formula & symmetry & system & method & result \\
\hline
orthorhombic Sn₈CuAu & No. 21 & - & GGA-PBEsol & volume 24 Å³ per atom \\
tetragonal Pb₄InTe₅ & No. 139 & (110) face, d_slab = 12.8 Å & GGA-PBEsol & surface energy 0.2 J/m² \\